[WC] Sr6SeTe5 in C2/m, I substituting for Te (site 1 of 3), 1 in 15 (remark: doubtful: it includes the strain energy of another functional's geometry): energy of substitution = 0.32 eV
[MACE-MPA-0 (machine-learned potential)] tetragonal W2RuNi in P4/mmm, Ni-site Pd (Pd_Ni), 1 in 8: energy of substitution = 0.20 eV
[PET-OMat-S (machine-learned potential)] monoclinic LiNbO3 in Pm, Nb-site Hf (Hf_Nb), 1 in 6: energy of substitution = -0.51 eV
[DFT (PBEsol)] orthorhombic In3Ga2Al3As8 in P222, In-site Cd (Cd_In) (site 2 of 3), 1 in 6: energy of substitution = 0.74 eV
[r2SCAN meta-GGA] monoclinic Cd2ZnSSe2 in Pm, Se-site Br (Br_Se) (site 3 of 4), 1 in 8: energy of substitution = 0.96 eV
[HSE06+D3(BJ)] monoclinic ZrS3 in P2_1/m, Zr-site Ag (Ag_Zr), 1 in 8: energy of substitution = 8.21 eV
[HSE06 hybrid DFT] tetragonal Au2Cu in I4/mmm, Au-site Ni (Ni_Au), 1 in 18: energy of substitution = 0.43 eV
[PET-OMat-S (machine-learned potential)] trigonal MgCdZnSe3 in P3m1, Se-site As (As_Se) (next to 1 Cd and 3 Mg), 1 in 12: energy of substitution = 2.38 eV
[DFT (PBEsol)] cubic Y4PtGa12 in Im-3m, Ga-site Sn (Sn_Ga) (12-fold site), 1 in 24 (remark: doubtful): energy of substitution = 0.58 eV
[r2SCAN meta-GGA] orthorhombic TaIr in Pmma, Ir-site Mn (Mn_Ir) (site 1 of 2), 1 in 12: energy of substitution = 2.01 eV
[r²SCAN+SOC] monoclinic Ru3Pt4NiAl4 in Cm, Pt-site Pb (Pb_Pt) (next to 3 Al and 5 Ru), 1 in 12 (remark: doubtful: it includes the strain energy of another functional's geometry): energy of substitution = 1.95 eV
[r²SCAN-L] Mo3Al2C in P4132, Ni substituting for Al, 1 in 8 (remark: doubtful: it includes the strain energy of another functional's geometry): energy of substitution = -0.60 eV
[rVV10] 1T-TaS2, Ta-site In (In_Ta), 1 in 9: energy of substitution = 2.38 eV
[DFT (PBEsol)] monoclinic BaScCuSe3 in P2_1/m, Se-site Br (Br_Se) (next to 1 Cu and 2 Sc), 1 in 12: energy of substitution = 0.40 eV
[OFR2] hexagonal LuCo3B2 in P6/mmm, Lu-site Sc (Sc_Lu), 1 in 6 (remark: doubtful: it includes the strain energy of another functional's geometry): energy of substitution = -0.08 eV
[DFT (PBEsol)] monoclinic Sc7AlN8 in P2/m, N-site As (As_N) (site 3 of 4), 1 in 16 (remark: doubtful: this method may have relaxed the cell to another structure than the given one): energy of substitution = 4.98 eV
[DFT (PBEsol)] monoclinic In2Ga4PAs5 in Cm, In-site Sn (Sn_In) (next to 2 As and 2 P), 1 in 6 (remark: doubtful): energy of substitution = 0.93 eV
[DFT (PBEsol)] rhombohedral Y2Sc2GaN5 in R-3m, Sc-site Pb (Pb_Sc), 1 in 6: energy of substitution = 6.62 eV
[HSE06 hybrid DFT] orthorhombic InAl4P2As3 in Imm2, Al-site Cd (Cd_Al) (site 1 of 4), 1 in 12 (remark: doubtful: it includes the strain energy of another functional's geometry): energy of substitution = 2.04 eV
[AM05] monoclinic In7AlP2Sb6 in Pm, In-site Ti (Ti_In) (site 3 of 7), 1 in 14 (remark: doubtful: it includes the strain energy of another functional's geometry): energy of substitution = 0.82 eV
[HSE06+D3(BJ)] triclinic TaW3S7Te in P1, S-site Br (Br_S) (site 3 of 7), 1 in 14: energy of substitution = 0.19 eV
[r2SCAN meta-GGA] tetragonal Mg2AgGeTe4 in I-42m, Ge-site Si (Si_Ge), 1 in 5: energy of substitution = -0.03 eV
[r²SCAN+rVV10] baddeleyite-type TiO2 in P21/c, Te substituting for Ti, 1 in 16: energy of substitution = 8.08 eV
[r2SCAN meta-GGA] Cu2ZnSiSe4 in Pmn21, B substituting for Zn, 1 in 4: energy of substitution = 3.52 eV
[r²SCAN+D3(BJ)-ATM] orthorhombic YTiNO2 in I2_12_12_1, N-site As (As_N), 1 in 8: energy of substitution = 4.74 eV
[DFT (PBEsol)] orthorhombic CaSc2O4 in Cmcm, Ca-site Na (Na_Ca), 1 in 6: energy of substitution = 4.69 eV
[DFT-LDA] kesterite Cu2ZnGeS4 in I-4, Zn-site P (P_Zn), 1 in 5 (remark: doubtful: it includes the strain energy of another functional's geometry): energy of substitution = 3.66 eV
[r2SCAN meta-GGA] beta-Y2Si2O7 in C2/m, Si-site Zn (Zn_Si), 1 in 6: energy of substitution = 9.66 eV
[HSE06 hybrid DFT] rhombohedral Ga2Al2BAs5 in R3m, Al-site Ge (Ge_Al) (site 2 of 2), 1 in 8 (remark: doubtful: it includes the strain energy of another functional's geometry): energy of substitution = 2.07 eV
[HSE06 hybrid DFT] rhombohedral Na3Sn2F6Cl in R-3c, Na-site Ca (Ca_Na) (site 2 of 2), 1 in 6 (remark: doubtful: it includes the strain energy of another functional's geometry): energy of substitution = -1.08 eV
[HSE06 hybrid DFT] tetragonal WMoSi2 in P4mm, Mo-site Hf (Hf_Mo), 1 in 8 (remark: doubtful: it includes the strain energy of another functional's geometry): energy of substitution = 0.79 eV
[HSE06 hybrid DFT] monoclinic Ni2VPO7 in Cm, Ni-site Pd (Pd_Ni), 1 in 6 (remark: doubtful: a missing or small moment may come from starting with too little spin, or none): energy of substitution = 2.95 eV